Simulation summary

## substitutional La at the Si site near the interface between SiO2 and the polar faces of 4H-SiC, interface 2: SiO2 on C-face 4H-SiC(000-1), depth in SiC: 0.9 Å, nearest neighbors of site: 4 C
TASK results
remark: one site in one model; includes a wider rearrangement of the stack; not converged with the cell's size
effective Hubbard correlation energy U of the defect at charge -1: 1.61 eV